Calculated properties

Task: estimate the r2SCAN-L result for Ga4In2O9 (C2/m) (element: Ga).
Answer: mean ⁷¹Ga shielding constant σ_iso 1584 ppm and ⁷¹Ga magnetic shielding spread among Ga sites 193 ppm

Q: What does r2SCAN+rVV10 give for ordered CdSe0.2S0.8 (Cmc2_1)?
A: The ΔHf is -0.77 eV atom⁻¹.

Task: estimate the HSE06 result for Al11Sr8SbO24Se2 (P-4).
Answer: mean atomic volume 18.0 Å³/atom

Q: What does r²SCAN give for Ga4Pd7Sm3 (Immm)?
A: The mean atomic volume is 18.4 Å³/atom.